tetragonal MgBeSe2 in I-42d
functional: r2SCAN meta-GGA
r2SCAN-BTE κ_l ∥ a at 300 K: 19.83 W/(m·K)
b-axis κ_l at T = 300 K obtained by solving the BTE with the r²SCAN functional: 19.83 W/(m·K)
c-axis lattice thermal conductivity at 300 K from the Boltzmann transport equation with r2SCAN: 17.29 W/(m·K)
MFP below which phonons contribute 50% of κ_lat at 300 K (r²SCAN, BTE): 118.9 nm
mean κ_lat at 300 K with no phonon–isotope scattering (r2SCAN phonon BTE): 20.86 W/(m·K)
r2SCAN BTE 4ph share of heat-carrying phonon scattering at T = 300 K: 7.1 %

orthorhombic Y2PtSe in Cmcm
functional: r2SCAN meta-GGA
remark: without scattering by electrons; metallic, and in good metals electrons carry most of the heat; the lattice part leaves out scattering by electrons, so may be too high
r2SCAN-BTE κ_l ∥ a at 300 K: 5.12 W/(m·K)
b-axis κ_l at T = 300 K obtained by solving the BTE with the r²SCAN functional: 2.33 W/(m·K)
c-axis lattice thermal conductivity at 300 K from the Boltzmann transport equation with r2SCAN: 5.45 W/(m·K)
mean κ_lat at 300 K with no phonon–isotope scattering (r2SCAN phonon BTE): 4.37 W/(m·K)
r2SCAN-BTE phonon thermal conductivity at 300 K, maximised over all directions: 5.45 W/(m·K)

MnAs2S4 in C2/m
functional: r²SCAN+rVV10
remark: without scattering by spins
r2SCAN-BTE κ_l ∥ a at 300 K: 1.76 W/(m·K)
b-axis κ_l at T = 300 K obtained by solving the BTE with the r²SCAN functional: 4.00 W/(m·K)
c-axis lattice thermal conductivity at 300 K from the Boltzmann transport equation with r2SCAN: 0.90 W/(m·K)
mean κ_lat at 300 K with no phonon–isotope scattering (r2SCAN phonon BTE): 2.15 W/(m·K)
r2SCAN-BTE phonon thermal conductivity at 300 K, maximised over all directions: 4.00 W/(m·K)

trigonal MgZn4S5 in P3m1
functional: r2SCAN meta-GGA
r2SCAN-BTE κ_l ∥ a at 300 K: 22.96 W/(m·K)
b-axis κ_l at T = 300 K obtained by solving the BTE with the r²SCAN functional: 22.96 W/(m·K)
c-axis lattice thermal conductivity at 300 K from the Boltzmann transport equation with r2SCAN: 13.07 W/(m·K)
MFP below which phonons contribute 50% of κ_lat at 300 K (r²SCAN, BTE): 245.8 nm
mean κ_lat at 300 K with no phonon–isotope scattering (r2SCAN phonon BTE): 20.64 W/(m·K)
r2SCAN BTE 4ph share of heat-carrying phonon scattering at T = 300 K: 11.5 %

ScInF6 in R-3
functional: r2SCAN meta-GGA
r2SCAN-BTE κ_l ∥ a at 300 K: 2.81 W/(m·K)
b-axis κ_l at T = 300 K obtained by solving the BTE with the r²SCAN functional: 2.81 W/(m·K)
c-axis lattice thermal conductivity at 300 K from the Boltzmann transport equation with r2SCAN: 3.95 W/(m·K)
MFP below which phonons contribute 50% of κ_lat at 300 K (r²SCAN, BTE): 9.3 nm
mean κ_lat at 300 K with no phonon–isotope scattering (r2SCAN phonon BTE): 3.19 W/(m·K)
r2SCAN BTE 4ph share of heat-carrying phonon scattering at T = 300 K: 17.8 %

orthorhombic Ba2YInSe5 in Cmc2_1
functional: r²SCAN+rVV10
r2SCAN-BTE κ_l ∥ a at 300 K: 2.93 W/(m·K)
b-axis κ_l at T = 300 K obtained by solving the BTE with the r²SCAN functional: 0.99 W/(m·K)
c-axis lattice thermal conductivity at 300 K from the Boltzmann transport equation with r2SCAN: 1.31 W/(m·K)
MFP below which phonons contribute 50% of κ_lat at 300 K (r²SCAN, BTE): 22.3 nm
mean κ_lat at 300 K with no phonon–isotope scattering (r2SCAN phonon BTE): 1.76 W/(m·K)
r2SCAN BTE 4ph share of heat-carrying phonon scattering at T = 300 K: 6.5 %

trigonal SrZn2As2 in P-3m1
functional: r²SCAN+rVV10
r2SCAN-BTE κ_l ∥ a at 300 K: 6.57 W/(m·K)
b-axis κ_l at T = 300 K obtained by solving the BTE with the r²SCAN functional: 6.57 W/(m·K)
c-axis lattice thermal conductivity at 300 K from the Boltzmann transport equation with r2SCAN: 3.78 W/(m·K)
MFP below which phonons contribute 50% of κ_lat at 300 K (r²SCAN, BTE): 49.3 nm
mean κ_lat at 300 K with no phonon–isotope scattering (r2SCAN phonon BTE): 5.69 W/(m·K)
r2SCAN BTE 4ph share of heat-carrying phonon scattering at T = 300 K: 7.5 %

RbNa2AsO4 in I-42m
functional: r2SCAN meta-GGA
r2SCAN-BTE κ_l ∥ a at 300 K: 2.52 W/(m·K)
b-axis κ_l at T = 300 K obtained by solving the BTE with the r²SCAN functional: 2.52 W/(m·K)
c-axis lattice thermal conductivity at 300 K from the Boltzmann transport equation with r2SCAN: 1.80 W/(m·K)
MFP below which phonons contribute 50% of κ_lat at 300 K (r²SCAN, BTE): 12.6 nm
mean κ_lat at 300 K with no phonon–isotope scattering (r2SCAN phonon BTE): 2.28 W/(m·K)
r2SCAN BTE 4ph share of heat-carrying phonon scattering at T = 300 K: 14.6 %

rhombohedral SrBi2Se4 in R-3m
functional: r²SCAN+rVV10
r2SCAN-BTE κ_l ∥ a at 300 K: 2.85 W/(m·K)
b-axis κ_l at T = 300 K obtained by solving the BTE with the r²SCAN functional: 2.85 W/(m·K)
c-axis lattice thermal conductivity at 300 K from the Boltzmann transport equation with r2SCAN: 0.84 W/(m·K)
MFP below which phonons contribute 50% of κ_lat at 300 K (r²SCAN, BTE): 25.0 nm
mean κ_lat at 300 K with no phonon–isotope scattering (r2SCAN phonon BTE): 2.19 W/(m·K)
r2SCAN BTE 4ph share of heat-carrying phonon scattering at T = 300 K: 8.4 %

defect chalcopyrite ZnAl2Te4
functional: r²SCAN+rVV10
r2SCAN-BTE κ_l ∥ a at 300 K: 6.11 W/(m·K)
b-axis κ_l at T = 300 K obtained by solving the BTE with the r²SCAN functional: 6.11 W/(m·K)
c-axis lattice thermal conductivity at 300 K from the Boltzmann transport equation with r2SCAN: 6.53 W/(m·K)
MFP below which phonons contribute 50% of κ_lat at 300 K (r²SCAN, BTE): 94.5 nm
mean κ_lat at 300 K with no phonon–isotope scattering (r2SCAN phonon BTE): 6.46 W/(m·K)
r2SCAN BTE 4ph share of heat-carrying phonon scattering at T = 300 K: 8.0 %

inverse trirutile Mn2TeO6 in P4_2/mnm
functional: r2SCAN meta-GGA
remark: without scattering by spins
r2SCAN-BTE κ_l ∥ a at 300 K: 11.06 W/(m·K)
b-axis κ_l at T = 300 K obtained by solving the BTE with the r²SCAN functional: 11.06 W/(m·K)
c-axis lattice thermal conductivity at 300 K from the Boltzmann transport equation with r2SCAN: 15.93 W/(m·K)
mean κ_lat at 300 K with no phonon–isotope scattering (r2SCAN phonon BTE): 12.87 W/(m·K)
r2SCAN-BTE phonon thermal conductivity at 300 K, maximised over all directions: 15.93 W/(m·K)

rhombohedral MoF3 in R-3c
functional: r2SCAN meta-GGA
remark: without scattering by spins
r2SCAN-BTE κ_l ∥ a at 300 K: 6.21 W/(m·K)
b-axis κ_l at T = 300 K obtained by solving the BTE with the r²SCAN functional: 6.21 W/(m·K)
c-axis lattice thermal conductivity at 300 K from the Boltzmann transport equation with r2SCAN: 10.60 W/(m·K)
mean κ_lat at 300 K with no phonon–isotope scattering (r2SCAN phonon BTE): 7.72 W/(m·K)
r2SCAN-BTE phonon thermal conductivity at 300 K, maximised over all directions: 10.60 W/(m·K)

Y5AgTe4 in I4/m
functional: r2SCAN meta-GGA
remark: without scattering by electrons; metallic, and in good metals electrons carry most of the heat; the lattice part leaves out scattering by electrons, so may be too high
r2SCAN-BTE κ_l ∥ a at 300 K: 10.78 W/(m·K)
b-axis κ_l at T = 300 K obtained by solving the BTE with the r²SCAN functional: 10.78 W/(m·K)
c-axis lattice thermal conductivity at 300 K from the Boltzmann transport equation with r2SCAN: 14.87 W/(m·K)
mean κ_lat at 300 K with no phonon–isotope scattering (r2SCAN phonon BTE): 12.34 W/(m·K)
r2SCAN-BTE phonon thermal conductivity at 300 K, maximised over all directions: 14.87 W/(m·K)

BeO in P42/mnm
functional: r2SCAN meta-GGA
r2SCAN-BTE κ_l ∥ a at 300 K: 160.80 W/(m·K)
b-axis κ_l at T = 300 K obtained by solving the BTE with the r²SCAN functional: 160.80 W/(m·K)
c-axis lattice thermal conductivity at 300 K from the Boltzmann transport equation with r2SCAN: 296.65 W/(m·K)
MFP below which phonons contribute 50% of κ_lat at 300 K (r²SCAN, BTE): 106.7 nm
mean κ_lat at 300 K with no phonon–isotope scattering (r2SCAN phonon BTE): 207.76 W/(m·K)
proportion of the scattering of heat-conducting phonons due to four-phonon processes at 300 K with the r²SCAN meta-GGA: 4.29 %
measured: BeO (bromellite, P63mc): thermal conductivity 370 W/(m K) (in the basal plane); BeO (wurtzite, P63mc): thermal conductivity 250 W/(m K) (ceramic)

trigonal CsAl(SeO4)2 in P-3
functional: r2SCAN meta-GGA
r2SCAN-BTE κ_l ∥ a at 300 K: 2.71 W/(m·K)
b-axis κ_l at T = 300 K obtained by solving the BTE with the r²SCAN functional: 2.71 W/(m·K)
c-axis lattice thermal conductivity at 300 K from the Boltzmann transport equation with r2SCAN: 0.95 W/(m·K)
MFP below which phonons contribute 50% of κ_lat at 300 K (r²SCAN, BTE): 6.4 nm
mean κ_lat at 300 K with no phonon–isotope scattering (r2SCAN phonon BTE): 2.13 W/(m·K)
r2SCAN BTE 4ph share of heat-carrying phonon scattering at T = 300 K: 13.0 %

orthorhombic BaAu2P4 in Fddd
functional: r2SCAN meta-GGA
r2SCAN-BTE κ_l ∥ a at 300 K: 4.18 W/(m·K)
b-axis κ_l at T = 300 K obtained by solving the BTE with the r²SCAN functional: 4.35 W/(m·K)
c-axis lattice thermal conductivity at 300 K from the Boltzmann transport equation with r2SCAN: 0.70 W/(m·K)
MFP below which phonons contribute 50% of κ_lat at 300 K (r²SCAN, BTE): 9.8 nm
mean κ_lat at 300 K with no phonon–isotope scattering (r2SCAN phonon BTE): 3.08 W/(m·K)
r2SCAN BTE 4ph share of heat-carrying phonon scattering at T = 300 K: 11.8 %